DFT results

With r²SCAN+SOC, we obtain for Ti3VC2N2 (Cmmm, #65) an electronic density of states near the Fermi level (within about 0.2 eV) of 0.441 states/eV per atom.
With DFT (r2SCAN), we obtain for Ti3In2Al (P4/mmm, #123) a calculated band gap Eg of 0.0 eV.
Calculations on ZrVS4 (Cm, #8) with DFT (LDA) yield a total magnetic moment per atom of 0.2 Bohr magnetons per atom.
Calculations on MgHfIr2 (Fm-3m, #225) with DFT (r2SCAN) yield a K0 of 206 GPa.
Calculations on ordered YPdCd0.5Hg0.5Ge2 (C222, #21) with PET-OMat-S (machine-learned potential) yield a heat of formation of -0.5 eV per atom.
Calculations on KRbLaYTe2S2 (P2/m, #10) with DFT-PBEsol (remark: doubtful) yield an electron band mass of 0.44 m_e.
Calculations on Mg5ZnS3Se3 (R3) with DFT-PBEsol yield a minimum optical phonon frequency ω_min at the Γ point (imaginary modes negative) of 63.52 cm⁻¹.
With DFT-PBEsol, we obtain for Al4BP5 (I-4m2, #119) a direction-averaged hole mass mh (harmonic mean) of 0.351 m_e, a modulus of rigidity (Hill average) of 51.81 GPa, a Young's modulus E in the Hill approximation of 131.7 GPa, an elastic constant C11 of 169.5 GPa and an elastic constant C12 of 39.05 GPa.